formula; case; functional; remark; solute binding energy relative to a substitutional site in bulk NiSi, negative if bound [eV]
Co substituting for Ni at the (110) twin boundary in MnP-type NiSi; substituting on the most open Ni site, one solute atom per 0.68 nm²; r2SCAN; not checked against measurements; 0.10